DFT results

OH on Mo(321) precovered with 1.2 ethylbenzene molecules per nm² (1.67 nm² cell, PhEt: ethylbenzene) was studied in RPBE//rev-vdW-DF2 (remark: the same calculation in rev-vdW-DF2 missed its lab check on clean surfaces), where its formation energy relative to H2O(g) and H2(g) equals -1.42 eV. Within HISS, an interstitial O atom near the interface of a SiO2 layer on Si(111) (2.8 Å into the Si from interface 1, bonded to 2 Si at charge 0, Fermi level at the VBM of Si, against O2 molecules) (remark: one site in one model; not checked against measurements) is found to have an E^f (q = 0) of -3.11 eV. Within rev-vdW-DF2, adsorbed SiH3 on Si-terminated Mo3Si(110) carrying 6.7 pre-adsorbed I per nm² (supercell area of 1.35 nm²) (remark: this method missed its lab check on clean surfaces) is found to have a formation energy relative to SiH4(g) and H2(g) of 0.18 eV and a weakening of adsorption relative to the clean surface (positive if weaker) of 1.35 eV. Within HISS, a P vacancy near the Al2O3/In-terminated InP(001) interface (4.9 Å into the InP from interface 2, the lower cation-terminated (001) face of InP against Al2O3, at a site bonded to 4 In, Fermi level at the VBM of InP, against black P) (remark: one site in one model; not checked against measurements) is found to have an E^f (q = +3) of 1.03 eV, an E^f (q = +2) of 1.68 eV, an E^f (q = +1) of 2.04 eV, an E^f (q = 0) of 3.41 eV and an E^f (q = -1) of 4.66 eV. Within r²SCAN+rVV10//rev-vdW-DF2, CH3CHI adsorbed on Cl-precovered Ru(0001) with 5.9 Cl atoms per nm² (supercell area of 1.02 nm²) (remark: the same calculation in rev-vdW-DF2 missed its lab check on clean surfaces) is found to have a formation energy referenced to gas-phase CH4, HI and H2 of 0.89 eV and a weakening of adsorption relative to the clean surface (positive if weaker) of -1.04 eV. Within rev-vdW-DF2, CH2OH adsorbed on O-precovered Rh(111) with 11.9 O atoms per nm² (supercell area of 1.01 nm²) (remark: this method missed its lab check on clean surfaces; the layer rearranges into a higher form than its reference, and a lower one may exist) is found to have a formation energy referenced to gas-phase CH4, H2O and H2 of 1.30 eV and a weakening of adsorption relative to the clean surface (positive if weaker) of 0.39 eV. Within HSE06+D3(BJ), an O vacancy near the interface between amorphous HfO2 and monolayer WS2, HfO2 on top (1.6 Å from interface 2 on the amorphous HfO2 side, site bound to 3 Hf, Fermi energy at the valence band edge of the WS2 monolayer, chemical potential from molecular O2) (remark: one site in one model; not checked against measurements) is found to have an E^f (q = 0) of 6.01 eV. Within optB88-vdW//rev-vdW-DF2, CH2CHCHC on the (101) face of Al/Cu-terminated θ-CuAl2 (remark: the same calculation in rev-vdW-DF2 missed its lab check; the surface itself rearranges) is found to have a formation energy relative to CH4(g) and H2(g) of 4.76 eV. CH2CHC adsorbed on the Si-terminated Mo5Si3(110) surface was studied in r²SCAN+rVV10//rev-vdW-DF2 (remark: the same calculation in rev-vdW-DF2 missed its lab check), where its formation energy relative to CH4(g) and H2(g) equals 3.26 eV. atomic H adsorbed on Ni/Si-terminated NiSi(111) precovered with 7.8 Ni per nm² (supercell area of 1.16 nm²) was studied in optB88-vdW//rev-vdW-DF2 (remark: the same calculation in rev-vdW-DF2 missed its lab check on clean surfaces), where its formation energy relative to H2(g) equals -0.61 eV and its weakening of adsorption relative to the clean surface (positive if weaker) equals 0.01 eV. Within optB88-vdW//rev-vdW-DF2, adsorbed Al(CH3)2 on Al-terminated Al3Ta(110) carrying 17.9 pre-adsorbed Ta per nm² (supercell area of 1.4 nm²) (remark: the same calculation in rev-vdW-DF2 missed its lab check on clean surfaces) is found to have a formation energy relative to Al(s), CH4(g) and H2(g) of -1.23 eV and a weakening of adsorption relative to the clean surface (positive if weaker) of -1.78 eV. interstitial H near the interface of HfO2 on Ga-terminated GaAs(001) (4.4 Å into the amorphous HfO2 from interface 2, the lower cation-terminated (001) face of GaAs against HfO2, bonded to 1 O at charge +1, bonded to 2 Hf at charge -1, Fermi level at the VBM of GaAs, against H2 molecules) was studied in r²SCAN (remark: one site in one model; includes a wider rearrangement of the stack; not checked against measurements), where its E^f (q = +1) equals -1.61 eV. SiH2CH3_ad on the mixed Co–Si termination of CoSi(100) already covered by Si adatoms at an areal density of 13.7 nm⁻² (supercell area of 1.17 nm²) was studied in rev-vdW-DF2 (remark: this method missed its lab check on clean surfaces), where its formation energy referenced to gas-phase CH4, SiH4 and H2 equals -0.60 eV and its weakening of adsorption relative to the clean surface (positive if weaker) equals 0.42 eV. SiHI2 adsorbed on Si-terminated tetragonal MoSi2(112) precovered with 3.6 (Cp) per nm² (supercell area of 1.65 nm²) was studied in rev-vdW-DF2 (remark: this method missed its lab check on clean surfaces; the layer rearranges into a higher form than its reference, and a lower one may exist; the search may have missed a lower arrangement of the layer), where its formation energy referenced to gas-phase HI, SiH4 and H2 equals -1.37 eV. interstitial O in amorphous In-Ga-Zn oxide (In:Ga:Zn = 3:1:1) (at a site where it rests at charge 0 as a peroxide ion, with O bonded to Zn at 1.99 Å, In at 2.18 Å, and O bonded to In at 2.15 Å, In at 2.24 Å, In at 2.64 Å, Fermi level at the conduction band minimum, against ½O2) was studied in HSE06 (relaxed in HSE06) (remark: a learned potential made the glass; not checked against measurements, and a related check on crystals missed; one site in one model), where its defect formation energy E^f[X^q] for q = 0 equals 0.63 eV and its defect formation energy E^f[X^q] for q = -1 equals 0.64 eV. Within HISS, C on Si's site near the interface of SiO2 on 4H-SiC(1-100) (0.3 Å into the amorphous SiO2 from interface 1, at a site bonded to 1 C + 3 O, Fermi level at the VBM of 4H-SiC, against graphite and Si) (remark: one site in one model; includes a wider rearrangement of the stack; involves a charge that breaks a bond of the interface's own; not checked against measurements) is found to have an E^f (q = -2) of 11.98 eV.